Si(110):H with a single H on every topmost Si atom, C atom (in CH3O2; bonded to 2 H and 2 O) of reacted HCOOH (turned into CH3O2 (with H from the slab, on Si)), adsorbed at an areal density of 0.80/nm² by r2SCAN+rVV10 (remark: other products may be lower) → bond length C-H 1.09 Å, shortest bond length C-O 1.40 Å, longest bond length C-O 1.41 Å, height above the adsorbate-free surface's top heavy atom 2.6 Å
amorphous In-Ga-O with In:Ga = 1:5, Ga atom (neighbours O at 1.82, 1.85, 1.90 and 1.90 Å; nearest metal Ga at 3.11 Å; 2.47 Å from the defect) at interstitial H (charge +1; as a hydroxyl; nearest metals Ga at 2.3 Å, Ga at 2.5 Å, Ga at 2.6 Å, Ga at 3.0 Å and Ga at 3.2 Å) by HSE06 on r2SCAN geometries (remark: such values missed their lab check; a learned potential made the glass) → quadrupole coupling C_Q of ⁷¹Ga -15.7 MHz, field-gradient asymmetry η 0.83
amorphous SiCN:H with a hydrogen content of 21 at.% (simulation cell Si46N32C26H28), reaction Si-H + H2 → Si-H + H2 of one molecule with one Si-H bond, one representative site: d(Si–H) = 1.49 Å, attacked Si neighbors 1 H + 2 N + 1 C, leaving H neighbors 1 Si by r2SCAN+rVV10 (remark: the glass is a bond-switching model; this glass's gap and easiest reactions may be those of defects) → zero-point correction to the energy of the molecule beside the bond before it reacts (relative to the free gas and the empty glass) 0.03 eV
metathesis reaction WH(O)F3 + SiH4 → WH2(O)F2 + SiH3F in the gas phase by PW6B95-D3(BJ)//ωB97X-D3(BJ) (ωB97X-V for some structures) (remark: not checked against measurements; part of the path wasn't followed, so the barrier may be higher) → activation enthalpy at 298 K (from separated reactants, singlet path) 63.4 kJ/mol
borophosphosilicate glass with three B and two P to 14 Si (modelled as Si28B6P4O75), reaction Si-O + HCl → Si-Cl + H-O of one molecule with one Si-O bond, at one 1.6 Å bond picked as typical, with the attacked Si bonded to 4 O, and the leaving O to 2 Si at an angle of 138° to the bond by r2SCAN+rVV10 (remark: this method missed its lab check on reaction energies; the glass is a bond-switching model; the attacked bond doesn't fully break) → free energy of reaction (each gas at 1 bar, 25 °C) 1.75 eV, free energy of reaction (each gas at 1 bar, 400 °C) 2.36 eV, free energy of reaction (each gas at 1 bar, 900 °C) 3.14 eV
non-crystalline Ga2O3, Ga atom (bonded to 5 O at 1.86 to 1.97 Å), undefected host, quenched structure no. 8 by r²SCAN (remark: such values missed their lab check; a learned potential made the glass) → quadrupole coupling C_Q of ⁷¹Ga -18.1 MHz, field-gradient asymmetry η 0.82
HCl on the Al-terminated (110) surface of Al3Ti precovered with 11.4 Cl/nm², slab area 1.4 × 10⁻¹⁴ cm² per cell by rev-vdW-DF2 (remark: the surface itself rearranges; the layer rearranges into a lower form than its reference; an adsorbed state may be short-lived; the layer has a lower arrangement that the search missed; may include a further rebuilding of the surface) → Cl-H bond length within the adsorbate 1.30 Å
amorphous In-Ga-Zn-O (In:Ga:Zn = 1:4:1), O atom (bonded to 3 Ga; 3.45 Å from the defect) at interstitial H (charge +1; as a hydroxyl; nearest metals Ga at 2.5 Å, Ga at 2.5 Å, Ga at 2.8 Å, Ga at 2.8 Å and In at 3.0 Å) by LAK on r2SCAN geometries (remark: such values missed their lab check; a learned potential made the glass) → quadrupole coupling C_Q of ¹⁷O 6.06 MHz
Si2CN4 [Aea2], vanadium (V, which isn't a vacancy) on Si's site by DD-RSH-CAM (remark: this method missed its lab check on levels) → emission width at 300 K (electron capture at charge 0) 0.86 eV
monoclinic ZrO2, chlorine-scandium pair (Cl_O–Sc_Zr), charge -1, spin 1/2, on the O site with 3 Zr at a mean 2.09 Å, about C1 symmetry, nucleus: Zr with 7 O at 2.07 to 2.28 Å, 3.14 Å from the atom with the most spin by r2SCAN on HSE06 geometries (remark: hardly checked against measurements for such a metal; the orbital term is left out, and may be large; the isotropic part lacks core polarization; in a test radical the isotropic part was over 25% off the all-electron value) → axial ⁹¹Zr hyperfine coupling b (A∥ = a + 2b) -6.42 MHz
C diffusion along the coincidence interface of Ru(0001) with N-terminated WC-type TaN(0001), matched at 16:13 surface cells, rotated by 13.9°, TaN strained by 2.2% and 2.2% by r²SCAN (remark: this method missed its lab check; an idealized interface) → migration barrier of the interstitial C (along [2-1-10]) 1.59 eV, migration barrier of the interstitial C (along [01-10]) 1.59 eV
an extra N atom in amorphous W2C, in one cell, at the highest saddle of the easiest endless path, with nearby atoms C 1.84, W 2.05, W 2.07, W 2.11, W 2.13, W 2.59 Å away by r²SCAN (remark: a learned potential made the glass) → imaginary vibrational frequency of N in the fixed host (lowest of three modes) 342 cm⁻¹, vibrational frequency of N in the fixed host (middle of three modes) 574 cm⁻¹, vibrational frequency of N in the fixed host (highest of three modes) 619 cm⁻¹
transition state of the gas-phase oxidative addition RhCp + HF → RhHCpF, triplet channel by ωB97X-D3(BJ) → magnitude of the imaginary frequency 973 cm-1, total Hirshfeld charge on the first reactant's atoms 0.24 e, net spin population on the first reactant's atoms 1.87
amorphous In-Ga-Zn-O (In:Ga:Zn = 2:1:1), O atom (bonded to 3 In and 1 Zn; 3.39 Å from the defect) at an O vacancy holding two H (charge 0; as two H on metals; the missing O was bonded to 1 In, 2 Ga and 1 Zn; nearest metals Ga at 1.7 Å, Zn at 1.8 Å, In at 2.2 Å, Ga at 3.1 Å and In at 3.7 Å) by HSE06 on r2SCAN geometries (remark: such values missed their lab check; a learned potential made the glass) → quadrupole coupling C_Q of ¹⁷O 2.61 MHz
gas-phase InCl3···SiH2I2 adduct formed prior to ligand exchange to InCl2I and SiH2ClI, multiplicity = 1 by PW6B95-D3(BJ)//ωB97X-D3(BJ) (remark: not checked against measurements) → enthalpy at 298 K relative to the separated reactants -46.0 kJ/mol
glassy InGaZnO4, reaction Zn-O + NH3 → Zn-NH2 + H-O of one molecule with one Zn-O bond, at one 1.95 Å bond picked for a low transition state and for a low product, with the attacked Zn bonded to 4 O, and the leaving O to 2 Zn, 1 Ga and 1 In at angles of 90°, 104° and 157° to the bond by rev-vdW-DF2 on r2SCAN+rVV10 geometries (remark: not checked against measurements; a learned potential made the glass; other bonds change too; the search is unsure in glasses with a metal) → energy of the molecule beside the bond before it reacts (relative to the free gas and the empty glass) -0.60 eV
CuAl2 [I4/mcm], freestanding 3.11-nm-thick (110)-oriented thin film, 29-layer slab, Al-terminated on both sides, outermost Al–Al interlayer spacing 1.35 Å before relaxation, ordered F adlayer on the top surface at 4.9 atoms/nm² by r²SCAN (remark: not checked against measurements) → adsorption energy per F atom (against ½ F2, negative if bound, without zero-point energy) -4.85 eV
rutile TiO2, platinum-for-titanium substitution (Pt_Ti), spin magnetic moments of 1 and 0 μB in charge states +1 and 0, respectively by r²SCAN (remark: depends on the cell's size; the host also self-traps holes; such barriers missed their lab check, and real ones can be far lower) → classical capture barrier from the configuration-coordinate curves (hole capture at charge 0) 0.05 eV
A-La2O3, iron-for-lanthanum substitution (Fe_La), spin magnetic moments of 7 and 6 μB in charge states +2 and +1, respectively by HISS (remark: such values missed their lab check) → vertical emission energy if radiative (electron capture at charge +2) 3.39 eV, vertical photoionization energy (electron release from charge +1) 5.89 eV
α-cristobalite-type SiO2(101) with a surface NH2 concentration of 4.9 × 10¹⁸ m⁻², C atom (in C6H18N3Sn; bonded to 3 H and N; one of 6 alike) of the adsorbed product of the step N-H* + Sn(NMe2)4 → N-Sn(NMe2)3* + HNMe2, adsorbed at an areal density of 0.61/nm² by PBEsol ΔSCF on r2SCAN+rVV10 geometries (remark: not checked against measurements; one of several forms of this termination; the surface is metastable, as it has a lower form; the product may have lower forms) → core-level C 1s binding-energy shift (relative to C bonded to 3 H and N in gaseous Sn(NMe2)4) -0.82 eV
aqueous cleavage of the Si-N bond of Si(OSi(OH)3)(OH)2-NHSiH3 (a cluster model of nitride with silica on it) by HF with H3PO4, explicit solvation by 3 extra waters, 1 molar etchant in preassociated form, associative channel by LC-ωPBE-D3(BJ)/SMD//B3LYP-D4 (remark: this method missed its lab check) → Gibbs energy of the reactant complex relative to the separated reactants (25 °C) 9.9 kJ/mol, Gibbs energy of the first transition state relative to the separated reactants (Si-F forms, 25 °C) 23.9 kJ/mol, Gibbs energy of the intermediate relative to the separated reactants (adduct, 25 °C) -14.9 kJ/mol, Gibbs energy of the second transition state relative to the separated reactants (Si-N breaks, 25 °C) -5.3 kJ/mol, Gibbs energy of the product complex relative to the separated reactants (25 °C) -51.9 kJ/mol
wurtzite GaN with Li on 16.7% of the cation sites and Ta on 16.7% of the cation sites, stress-free, one quasi-random Ga32Li8Ta8N48 cell by HSE (remark: not checked against measurements) → static permittivity perpendicular to c (at fixed strain) 11.76, static permittivity along c (at fixed strain) 15.92
CH3C(CH)NC(CH2)NC(CH2)CH2 on Al/Cu-terminated η2-CuAl(001) (axis setting b < c < a) by rev-vdW-DF2 → shortest bond from adsorbate C to surface Cu 2.05 Å, shortest bond from adsorbate C to surface Al 2.05 Å, shortest bond from adsorbate N to surface Al 1.94 Å, longest C-C bond length within the adsorbate 1.51 Å, longest C-N bond length within the adsorbate 1.42 Å
wurtzite AlN [P63mc], Be on Al's site next to interstitial H, charge -1, spin 1/2, about Cs symmetry, nucleus: Al with 4 N at 1.90 to 1.92 Å and 1 H at 2.05 Å, 2.05 Å from the atom with the most spin by HSE (remark: this charge is never the stable one; the isotropic part lacks core polarization) → principal ²⁷Al hyperfine value (smallest in size) -9.75 MHz, principal ²⁷Al hyperfine value (middle in size) -14.6 MHz, principal ²⁷Al hyperfine value (largest in size) -14.6 MHz
WSe2 [P63/mmc], 2H polytype, [10-10] uniaxial tension, all other stress components zero by r2SCAN+rVV10 → gap between the layers (at 27.5% tensile strain) 3.155 Å, gap between the layers (at 30% tensile strain) 3.142 Å, gap between the layers (at 32.5% tensile strain) 3.143 Å
amorphous Ga-Zn oxide (Ga:Zn = 1:2), Zn atom (bonded to 4 O; 2.52 Å from the defect) at interstitial H (charge -1; as a hydroxyl; nearest metals Ga at 2.4 Å, Zn at 2.4 Å, Zn at 2.5 Å, Zn at 2.6 Å and Zn at 2.7 Å) by LAK on r2SCAN geometries (remark: such values missed their lab check; a learned potential made the glass; metals trap two of the electrons, and in HSE06 such forms are almost never as stable as charge +1) → quadrupole coupling C_Q of ⁶⁷Zn 18.9 MHz
cubic Sc2O3 [Ia-3], Mg on Sc's site next to Zr on Sc's site, in its lowest form at each charge by r²SCAN (remark: the pair may not be bound; not checked against measurements) → lowest principal value of the elastic dipole (positive if it expands the crystal) (charge -2, Fermi level at the valence band top) 4.2 eV, middle principal value of the elastic dipole (positive if it expands the crystal) (charge -2, Fermi level at the valence band top) 6.7 eV, highest principal value of the elastic dipole (positive if it expands the crystal) (charge -2, Fermi level at the valence band top) 7.7 eV
amorphous In-Zn-O with In:Zn = 1:5, O atom (bonded to 1 In and 3 Zn; 3.41 Å from the defect) at interstitial H (charge +1; as a hydroxyl; nearest metals Zn at 2.4 Å, Zn at 2.6 Å, Zn at 2.6 Å, Zn at 2.8 Å and Zn at 2.9 Å) by r²SCAN (remark: not checked against measurements; a learned potential made the glass; includes a lasting rearrangement of the glass; without the cell's charged background, about 0.2 eV higher per unit of positive charge; with the core hole its sign may differ) → initial-state O 1s binding-energy shift (relative to its element's mean in the defect-free film) 0.31 eV, initial-state O 1s binding-energy shift (relative to the same atom without the defect) -0.13 eV
gas-phase reaction NbF5 + PH3 → Nb(PH2)F4 + HF by CCSD(T)//ωB97X-D3(BJ) (remark: the same calculation in ωB97M-V missed its lab check on activation energies; its basis overbinds saddles with such heavy atoms, so the barrier is probably too low) → activation enthalpy at 298 K (from separated reactants, singlet path) 118.6 kJ/mol
H3PO4 attack on a Ge(OH)3-OGe(OH)3 cluster representing GeO2 with Ge–O bond rupture in aqueous medium, no extra explicit waters, [etchant] = 1 mol/L, by an associative mechanism by ωB97M-V/C-PCM//B3LYP-D4 (remark: this method missed its lab check) → Gibbs energy barrier at 25 °C (largest rise from the reactants or any minimum reached first) 28.3 kJ/mol, log10 of the Eyring rate per bond in s⁻¹ (25 °C, 1 mol/L of etchant) 7.8
an O vacancy in amorphous In-Ga-Zn oxide (In:Ga:Zn = 3:2:1) by HISS (remark: a learned potential made the glass; not checked against measurements; some of its traps are shallow in r2SCAN, and may ionise in a larger cell; at some sites another trap is over 1 eV lower) → standard deviation over sites of the transition level (+2/0, after any downhill hop at each charge) 0.29 eV
amorphous SiOCN containing 11 atomic percent hydrogen (modeled as Si40O40N18C10H14), reaction Si-N + H2S → Si-SH + H-N of one molecule with one Si-N bond, single bond of length 1.72 Å chosen for a low saddle-point energy, nearest neighbours 1 O and 3 N for the attacked Si, 1 H and 2 Si for the leaving N, angles to the bond at the latter 116° and 116° by r2SCAN+rVV10 (remark: the glass is a bond-switching model) → zero-point correction to the energy of the molecule beside the bond before it reacts (relative to the free gas and the empty glass) 0.05 eV